## D019 Ti3Sn (P63/mmc)
DFT (PBEsol) results
average DOS within approximately ±0.4 eV of the Fermi level: 1.203 states/eV per atom